First-principles data

Formula  Space group  Case  Theory  Remark  Result  experimental value
NiFeB2(010) surface  P2_1/m  9.1 Å film  vdW-DF-cx  -  workfunction 5.37 eV  -
Mo3CrN4  P-3m1  neutral Cr vacancy, 32-atom cell  PBEsol  -  N(E) within ~0.4 eV of E_F 0.432 states/eV per atom; spin polarisation in the vicinity of the Fermi level -1.88 %; cell spin magnetic moment 2.861 Bohr magnetons; largest single-site spin moment (m_max) 0.792 Bohr magnetons  -
ScSbSeTe2  R3m  nanosheet, 1 layer  LDA  doubtful  electron affinity χ 4.90 eV  -
Ga2CaP2  P6_3/mmc  -  PET-MAD-S 1.6+D3(BJ) (machine-learned potential)  -  formation enthalpy -0.83 eV/atom  -
NbW3Se8  Pmm2  P substituting for Se (site 1 of 4), 12.5% P  r²SCAN+rVV10  -  lattice parameter a 3.353 Å; unit cell dimension b 12.80 Å; unit-cell parameter c 5.799 Å; average distance from the dopant site to its 3 nearest neighbors 2.403 Å; ΔV_atom/V_atom -1.494 %  -
WSBr(001) surface  F-43m  15.1 Å film  PET-OMat-S (machine-learned potential)  -  surface energy per unit area 0.20 J/m²  -
LiNa2N3C3O3  Cm  P incorporated on the N sublattice (site 1 of 2), 1 in 9  LDA  -  calculated widest band gap in the vicinity of the Fermi level 3.393 eV; calculated HOMO-LUMO energy gap ΔE_HL 3.393 eV  -
ordered HgS0.5Te0.5  P3m1  Ga incorporated on the Hg sublattice (next to 1 S and 3 Te), 1 in 18  PBEsol  -  lattice parameter a 4.386 Å; unit-cell parameter c 7.156 Å; average distance from the dopant site to its 4 nearest neighbors 2.544 Å; ΔV_atom/V_atom -0.534 %  -
pyrite IrO2  -  In incorporated on the Ir sublattice, 1 in 8  PBEsol  -  N(E) within ~0.4 eV of E_F 0.586 states/eV per atom  -
paraelectric CsH2PO4  -  neutral interstitial O, 32-atom cell  rev-vdW-DF2  doubtful: the cell's symmetry or starting geometry may have kept it from a lower structure  largest single-site spin moment (m_max) 1.269 Bohr magnetons  -
P-AuBr  -  nanosheet, 2 layers  PBE0@PBE  -  electron affinity χ 2.83 eV  -
In2GaAl2As5  R3m  (11-20) surface, 6.2 Å film  LDA  -  electron affinity χ 4.93 eV  -
Pd4S  P-42_1c  P incorporated on the S sublattice, 1 in 8  PBE  -  N(E) within ~0.4 eV of E_F 0.614 states/eV per atom  -
CoAuAs2(11-20) surface  P-3m1  7.7 Å film  r²SCAN  -  N(E) within ~0.2 eV of E_F 0.584 states/eV per atom  -
Y2O3(0001) surface  R-3c  10.0 Å film  LDA  -  electron affinity χ 1.40 eV  Y2O3 (Ia-3): electron affinity = 1.84 eV
half-Heusler NiHfSi(110) surface  -  4.0 Å film  PW91  -  electron affinity χ 3.33 eV  -
Lu2YN3  Immm  (010) surface, 9.6 Å film  HSE06  -  calculated electronic band gap 1.13 eV  -
ordered Sb2Se1.5Te1.5  P-1  neutral Te antisite on the Sb site (next to 2 Se and 4 Te), 30-atom cell, from the pure elements  PBEsol  -  defect formation enthalpy ΔH_f 0.82 eV  -
Au2S3  Fdd2  (010) surface, 3.6 Å film  PBE+D3  -  electron affinity χ 5.78 eV  -
NiCoFe2B2(110) surface  Fmm2  5.4 Å film  PBEsol  -  magnetization M 0.96 μ_B/atom  -
ordered W0.5Mo0.5Se2  P-6m2  neutral Mo vacancy, under +0.75% of biaxial strain in the (0001) plane, 24-atom cell, from the pure elements  PET-MAD-S 1.6+D3(BJ) (machine-learned potential)  -  defect formation enthalpy ΔH_f 5.06 eV  -
In  Im-3m  (001) surface, 9.5 Å film  PBE  doubtful  N(E) within ~0.2 eV of E_F 0.454 states/eV per atom  -
rhombohedral GeTe(11-20) surface  -  10.4 Å film  PW91  -  calculated smallest valence-to-conduction band gap at the same k-point 0.616 eV  -
ordered PtGe0.25Si0.75  P2_1/m  Ag incorporated on the Pt sublattice (next to 2 Ge, 4 Pt and 4 Si), 6.25% Ag  PBE  -  N(E) within ~0.4 eV of E_F 0.281 states/eV per atom  -